crystal  space group  case  method  remark  result
AgZnPO4  P21/c  interstitial Ag  DD-RSH-CAM  -  (0/+) donor level above the valence band 4.85 eV; donor ionization energy (0/+) 1.17 eV; acceptor ionization energy (−/0) 4.93 eV; (−/0) acceptor level below the conduction band 1.08 eV
hafnon (HfSiO4)  -  H(i)–v(Hf) center  HSE06  v_Hf–H_i(-5) may not be converged; v_Hf(-4) may not be converged  association energy (energy released on pairing) for n-type limit, E_F = E_c -0.92 eV
C10H14Cl4CoN4  No. 15  -  r2SCAN+rVV10  -  calculated band-gap energy 2.18 eV
(21-30) NdPO4 surface  No. 180  terminated by O (out of NdPO6) over O, NdP (out of Nd2P2O2), O, 3 O (out of NdPO6), O, O, Nd2P2O (out of Nd2P2O2) and O, from the bulk band edges  r²SCAN  4f levels left out  electron affinity 1.83 eV
Mg3ZnSe4  P-43m  Se on Zn's site  HSE06  -  (2−/−) double acceptor level above the valence band 2.30 eV; (2−/−) double acceptor level below the conduction band 0.95 eV
KPrF4  Pnma  (101) surface, ending in F over half a plane of F, K, half a plane of F and Pr  r²SCAN  -  change in distance of the outermost F atoms from the slab midplane on relaxation -0.23 Å
NiCO3  R-3c  (01-18) surface, ending in O over NiCO  r2SCAN+U  -  surface energy σ 0.93 J/m2
YAg2GaS4  No. 1  Mg(Y) center, site 1a at 0.38 0.59 0.97  r2SCAN with HSE06 band edges  -  number of unpaired electrons in the +1 charge state 0.00; number of unpaired electrons in the 0 charge state 1; number of unpaired electrons in the -1 charge state 0.00